Simulation summary

Formula	Case	Theory	r_rms of the extra electron's orbital in the relaxed anion [Å]
gaseous GaMe2(hmds)	name: (bis(trimethylsilyl)amido)dimethylgallium	ωB97M-V//ωB97X-D3(BJ)	2.2